Hf5Si4 [P41212, tetragonal] was studied in DFT (r2SCAN), where its states at the Fermi level equals 0.51 per eV per atom. Within DFT (r2SCAN), Pd6Ga2Sb [P-62m, hexagonal] is found to have a mean Bader basin volume (Pd) of 16.9 Å³, a mean Bader basin volume (Ga) of 12.5 Å³ and a mean Bader basin volume (Sb) of 16.1 Å³.